1. hexagonal WCrAlC (P6₃mc, #186): PBE (remark: doubtful: it includes the strain energy of another functional's geometry) formation energy -0.1 eV per atom